| formula | space group | system | theory | ionization potential [eV] |
|---|---|---|---|---|
| GaAl2P3(11-20) slab | P3m1, no. 156 | thickness t = 7.7 Å | DFT (PBEsol) | 5.64 |